[DFT-PBE] SnSiO4 [Cmmm], (010) facet, 13.0 Å thin film: specific surface energy = 1.05 J m⁻²
[DFT-PBE] YSc2In2N5 [C2/m]: average volume per atom = 12.7 Å^3/atom
[DFT-PBE] Ni, (111) facet, 10.0 Å thin film (remark: doubtful: it includes the strain energy of another functional's geometry): specific surface energy = 1.88 J m⁻² [expt.: Ni (Fm-3m): mean surface energy = 1.86 J/m²]
[DFT-PBE] Sc4AlInN6 [C2/m], (010) facet, 9.4 Å thin film: E_vac − E_CBM = 2.56 eV
[DFT-PBEsol] SnGe5Si2 [P3m1], Tl substitutional on Sn (Tl_{Sn}), 1 out of 4: density of states N(E) averaged over approximately EF ± 0.4 eV = 0.108 states/eV per atom
[DFT-PBE] diamond cubic Sn, (111) facet, H-passivated thin film, t = 15.1 Å: E_vac − E_CBM = 4.44 eV
[PBE+D3(BJ)] ZrPI [P3m1], 2D form, layer count 2 (remark: doubtful): ionization potential = 6.40 eV
[PET-MAD-S 1.6 (machine-learned potential)] SrAg4Sb2 [R-3m], Se substitutional on Sb (Se_{Sb}), 1 out of 8: ΔE_sub = -0.84 eV
[DFT-PBEsol] CaIn2 [P63/mmc], Sc substituting for Ca, 1 in 12: density of states N(E) averaged over approximately EF ± 0.4 eV = 0.261 states/eV per atom
[PW91] CrNbSe4, sheet: work function Φ = 5.08 eV
[MACE-MPA-0 (machine-learned potential)] NbWSi4 [Cmmm], (100) facet, 9.1 Å thin film: specific surface energy = 1.84 J m⁻²
[DFT-PBE] TaC [P63mc], neutral native Ta interstitial (Ta_{i}), in the tantalum-rich limit, using a cell of 32 atoms (remark: doubtful: it includes the strain energy of another functional's geometry): E_form = 3.62 eV
[LAK] AlAs, neutral missing Al atom (v_{Al}), simulation box of 32 atoms: cell spin magnetic moment = 3.002 μ_B, largest local spin magnetic moment μ_spin = 0.293 μ_B
[DFT-PBE] V [Im-3m], neutral interstitial H (H_{i}), simulation box of 32 atoms: largest displacement of a host atom = 0.089 Å
[DFT-PBE] CaMgCdS3 [P-62m]: ΔHf = -1.23 eV per atom
[DFT-PBEsol] AlB2-type TaB2, (11-20) facet, 4.6 Å thin film: density of states N(E) averaged over approximately EF ± 0.2 eV = 0.322 states/eV per atom
[DFT-PBEsol] Ga3AlN4 [Pm]: ΔHf = -0.85 eV per atom
[DFT-PBEsol] W3Mo [R-3m], (0001) facet, 5.5 Å thin film: density of states N(E) averaged over approximately EF ± 0.2 eV = 0.985 states/eV per atom
[HSE03] ZrSnS4 [P2/m], 2D form, 1-layer slab: ionization potential = 7.05 eV
[rev-vdW-DF2] SnGeC2 [P21/m] (remark: doubtful: it includes the strain energy of another functional's geometry): ΔHf = 0.67 eV per atom
[DFT-r2SCAN] CdZn5S3Se3 [P3m1], Ga substituting for Zn (site 5 of 5), 20% Ga: calculated widest gap in the density of states around EF = 0.376 eV, calculated ε(lowest unoccupied) − ε(highest occupied) = 0.000 eV
[DFT-PBEsol] ScInGa2O6 [P-3m1]: unit cell dimension a = 3.308 Å, lattice constant c = 11.86 Å, volumetric mass density = 5.839 g/cc, avg. NN distance rNN = 1.978 Å, shortest interatomic contact = 1.910 Å
[SevenNet-l3i5 (machine-learned potential)] fcc Co, (111) facet, 12.2 Å thin film: specific surface energy = 1.88 J m⁻² [expt.: Co (Fm-3m): mean surface energy = 1.95 J/m² (solid at melting point)]
[DFT (LDA)] delta-MoN [P63mc], In substitutional on Mo (In_{Mo}) (site 2 of 2), 1 out of 16 (remark: doubtful: it includes the strain energy of another functional's geometry): ΔE_sub = 4.26 eV